DFT results

PtTe [R-3m, No. 166], -1.6% equibiaxial strain in (0001) by rVV10 → lowest ω_opt(Γ) (< 0 if imaginary) 81.85 cm^-1
tetragonal HfO2, -1.5% equibiaxial strain in (110) by r2SCAN meta-GGA → lowest ω_opt(Γ) (< 0 if imaginary) 99.05 cm^-1, direction-averaged lattice contribution to the thermal conductivity at 300 K 5.906 W/m·K, κ_ph(300 K) perpendicular to the c axis 6.407 W/m·K, c-axis κ_lat at 300 K 4.904 W/m·K, isotropic average of the lattice thermal conductivity tensor at 300 K in the absence of isotopic disorder 5.912 W/m·K; vs experiment: unstrained HfO2 (monoclinic, P21/c): thermal conductivity 1.67 W/(m K) (311 K); unstrained HfO2 (phase not stated): thermal conductivity 1.73 W/(m K) (ceramic), thermal conductivity 1.14 W/(m K) (298 to 698 K)